First-principles data

Compound & Symmetry & Method & Result \\
\hline
schafarzikite-type CoAs2O4 & - & r2SCAN+U & density 4.56 g/cc; energy relative to competing phases -13 meV per atom \\
YbSiN2 & I-42d & HSE & theoretical minimum direct band gap 3.19 eV; theoretical band gap in the presence of spin-orbit coupling 2.54 eV \\